rev-vdW-DF2//r2SCAN+rVV10 gives CF2 adsorbed on amorphous SiO2 with 2.1 OSiMe3 and 2.1 OH per nm² (coverage 0.69 per nm², reacted: CHF2 (with H from the surface, on C)) (remark: not checked against measurements; one small patch, and a learned potential made the glass; the surface is metastable, as it has a lower form; other products may be lower) a reactive adsorption energy from the gas (negative if exothermic) of -2.73 eV.
r2SCAN+rVV10 gives MoO<sub>2</sub>Cl<sub>2</sub> on the clean bixbyite In<sub>2</sub>O<sub>3</sub>(111) surface (coverage 0.56 per nm², reacted: split into MoO2Cl (on In and O) and Cl (on In), 1 Mo-Cl bond opened) (remark: not checked against measurements; other products may be lower) a reactive adsorption energy from the gas (negative if exothermic) of -3.65 eV.
vdW-DF2 predicts that SiH<sub>2</sub>Cl<sub>2</sub> on the 0.25 ML hcp-O (2×2) precovered Ru(0001) surface (coverage 0.99 per nm², reacted: split into SiHCl (on O and Ru), H (on Ru) and Cl (on Ru), 1 Si-H and 1 Si-Cl bonds opened) (remark: not checked against measurements; other products may be lower) has a reactive adsorption energy from the gas (negative if exothermic) of -1.17 eV.
r2SCAN+rVV10 predicts that COS on OH/H-terminated Si(100)-(2×1), one of each per dimer, with the OH groups all on one side of the dimer row (coverage 0.85 per nm², reacted: its O on 1 Si, its C on 1 Si, inserted into a surface bond, and in the surface 1 Si-Si bond opened) (remark: not checked against measurements; other products may be lower) has a reactive adsorption energy from the gas (negative if exothermic) of -0.61 eV.